First-principles data

crystal & symmetry & case & functional & remark & result \\
\hline
Fe2Ir5Ni2 & - & thin (001)-oriented layer, thickness ≈ 11 Å, indices referred to the ordered cell, Ru substituted for the outermost Fe & DFT-r2SCAN & - & mean density of states in a window of roughly ±0.2 eV centred on E_F 1.098 states/eV per atom; spin polarisation near the Fermi level -2.57 %; largest local spin magnetic moment μ_spin 3.042 Bohr magnetons \\
PbRu2O6 & No. 162 & - & DFT-r2SCAN & - & lattice constant a 5.266 Å; c 4.991 Å \\
In5GaAs3Sb3 & P3m1 & neutral In vacancy (site 4 of 5), 36-atom cell & DFT-r2SCAN & doubtful & total spin moment m_s of the cell 0.375 Bohr magnetons; largest local spin magnetic moment μ_spin 0.064 Bohr magnetons \\
(110)-oriented Pt5NiCu4 surface & No. 123 & 7.7 Å thin film & DFT-PBEsol & - & mean nearest-neighbour (NN) spacing 2.578 Å; film thickness measured between the outermost atomic centers 5.726 Å; minimum atomic pair distance r_min 2.526 Å \\